Task: estimate the GFN1-xTB (tight binding) result for HfGeSi4N8 [Pm].
Answer: calculated band gap 2.12 eV

Q: What does DFT (PBE) give for the (110) surface of Ta2O5 [Cmmm] (3.7 Å film)?
A: The electron affinity is 3.94 eV.
As measured, Ta2O5 (phase not stated) has an electron affinity of 3.3 eV.

Q: What does DFT (PBEsol) give for the (110) surface of SiGeC2 [P4/mmm] (6.4 Å film) (remark: doubtful)?
A: The density of states within about 0.2 eV of the Fermi level is 0.415 states/eV per atom.

Q: What does r2SCAN+D3(BJ) give for BeBr2 [Ibam, #72]?
A: The static dielectric constant is 4.0.

Q: What does rev-vdW-DF2 give for a neutral vacant Mo site in ordered W0.5Mo0.5O3 [P4mm, #99] (32-atom cell) (remark: doubtful: the moment doesn't fit the electron count, so bands are partly filled on this k-mesh)?
A: The net spin moment of the cell is 0.890 μB and the largest spin moment on one atom is 0.129 μB.

Q: What does DFT (PBEsol) give for a CrTiSb2(11-20) slab [P-3m1, #164] (6.1 Å film)?
A: The mean distance to the nearest neighbour is 2.682 Å, the distance between the film's outermost nuclei is 4.040 Å and the shortest distance between two atoms is 2.656 Å.

Q: What does HSE06@PBE give for an atomically thin sheet of Sn2GeSe6 [P-31m, #162] (3 layers)?
A: The calculated band gap is 0.90 eV.

Q: What does PET-OMAD-S (machine-learned potential) give for CuYAsP [P4/nmm, #129]?
A: The formation energy is -0.96 eV per atom.

Task: estimate the AM05 result for Ti2CaPbO6 [I-42m, #121].
Answer: calculated band gap 1.85 eV

Task: estimate the RPBE result for TiHf5N6 [P-3m1, #164].
Answer: elastic constant C33 405.7 GPa, elastic constant C44 180.8 GPa and Poisson's ratio (Hill average) 0.244

Task: estimate the DFT (r2SCAN) result for the (010) surface of ScInN2 [Pmmn] (6.9 Å film).
Answer: mean distance to the nearest neighbour 2.252 Å, distance between the film's outermost nuclei 4.623 Å and shortest distance between two atoms 2.205 Å

Task: estimate the DFT (PBE) result for the (100) surface of Tl2FeGeTe4 [I-42m] (12.3 Å film).
Answer: largest spin moment on one atom 3.106 μB

Task: estimate the DFT (PBE) result for Pd substituting for Cu (next to 4 Cu and 8 Ni) in Ni4MnCu3 [I4/mmm] (16.7% Pd).
Answer: net spin moment of the cell 11.06 μB and largest spin moment on one atom 3.495 μB

Q: What does DFT (r2SCAN) give for BiSbSe3 [R3m] (remark: doubtful: the gap is so narrow that the bands may be crossed or inverted)?
A: The calculated band gap is 0.14 eV.

Task: estimate the DFT (LDA) result for an atomically thin sheet of SnPbNF [Pmm2, #25] (3 layers).
Answer: density of states within about 0.2 eV of the Fermi level 0.275 states/eV per atom

Task: estimate the HSE06@PBE result for SnCdS2 [R3m, #160].
Answer: calculated band gap 0.51 eV

Q: What does DFT (PBEsol) give for a B2 RuHf(110) slab [Pm-3m, #221] (11.4 Å film)?
A: The mean distance to the nearest neighbour is 2.717 Å, the distance between the film's outermost nuclei is 9.086 Å and the shortest distance between two atoms is 2.630 Å.

Task: estimate the PBE+D3(BJ) result for a sheet of HfSeTe [P3m1] (4 layers).
Answer: density of states within about 0.2 eV of the Fermi level 0.216 states/eV per atom

Q: What does DFT (r2SCAN) give for a (010) film of TiNbO4 (about 10 Å thick ({110} on the underlying tetragonal axes))?
A: The density of states within about 0.2 eV of the Fermi level is 0.598 states/eV per atom.

Q: What does DFT (PBEsol) give for ZrOSe [P4/nmm]?
A: The volume is 14.6 Å³ per atom.

Task: estimate the vdW-DF2 result for the (101) surface of Ba3In2O6 [I4/mmm] (4.1 Å film).
Answer: electron affinity 3.30 eV

Task: estimate the DFT (r2SCAN) result for InAlB4N6 [Cm, #8] (remark: doubtful: it includes the strain energy of another functional's geometry).
Answer: energy of mixing from AlB2N3 and InB2N3 in the Cm structure 24.57 meV/atom

Task: estimate the revPBE result for a CoMoSi(100) slab [Pnma, #62] (12.1 Å film) (remark: doubtful: it includes the strain energy of another functional's geometry).
Answer: surface energy 2.93 J/m²

Q: What does DFT (r2SCAN) give for a Pt2Mo-type Ni2V(001) slab [Immm, #71] (11.3 Å film)?
A: The density of states within about 0.2 eV of the Fermi level is 1.164 states/eV per atom.